Calculated properties

trigonal ZrAs2O6F2 (P-3m1), under uniaxial strain of -1.2% in the [0001] direction by r²SCAN+D3(BJ) (remark: doubtful: it relaxed to a cell whose proportions differ from the given one's by over 8%) => E_strain 0.309 meV/atom, uniaxial stress (+ tensile, − compressive) -0.108 GPa